Calculated properties

* TlV2S2 [I4/mmm, #139]: PBEsol ΔH_f -0.69 eV atom⁻¹